Computed values

GGA-PBEsol run on LiYAuAl (space group #216) finished: lowest optical phonon at the zone centre (negative if imaginary) = 142.5 cm⁻¹, birefringence (extraordinary less ordinary index) = 0.000
DFT-LDA run on H2HgNCl (space group Pmma) (remark: without LO-TO splitting) finished: top optical phonon = 3116 cm⁻¹